[r2SCAN+D4] CuHS (P-3m1): minimum VB1–VB2 splitting over states near the VBM = 0.00 eV, minimum eigenvalue of the hole effective-mass tensor = 0.51 m0, hole effective mass in the heaviest direction = 3.97 m0, energy separation between the highest and second-highest valence bands at the VBM k-point = 0.00 eV, average in-plane electron effective mass = 0.20 m0
[HSE06] Cs2PbCl6 (Fm-3m): computed E_gap = 2.42 eV